When LiPF6 (Fm-3m) is calculated with HSE06, the calculated smallest direct gap is 10.35 eV.

When the point defect Ta_Sc in 2H-ScCuO2 (P63/mmc, hexagonal) (substituted fraction x = 1/8) is calculated with PBEsol, the substitution energy is 3.62 eV.

When In substituting for Cd in MgCdI4 (R-3m) (1 in 4) is calculated with r2SCAN+D3(BJ), the lattice constant a is 4.220 Å, the lattice constant c is 41.64 Å, the mean distance from the doped site to its 6 nearest neighbours is 3.079 Å and the change in volume per atom is 0.984 %.

We ran SevenNet-l3i5 (machine-learned potential) on Pt2BiSbAs2 (P21) and found that its volume is 21.7 Å³/atom.

When the (1 1 0) facet of tetragonal Zr3Mn2Au (P4/mmm, tetragonal) (6.7 Å thick layer) is calculated with HSE06, the calculated band gap is 0.00 eV.

When I substituting for S (next to 1 Ca and 3 Mo) in CaMo6S8 (R-3) (12.5% I) is calculated with vdW-DF3-opt2, the density of states within about 0.4 eV of the Fermi level is 0.427 states/eV per atom.

When tetragonal RuCuAl4 (I4/mmm, tetragonal) is calculated with LDA, the density of states within about 0.4 eV of the Fermi level is 0.474 states/eV per atom.

We ran PET-OMat-S+D3(BJ) (machine-learned potential) on Se substituting for As (site 7 of 7) in InGa5AlAs7 (Cm) (1 in 21) and found that its substitution energy is -0.22 eV.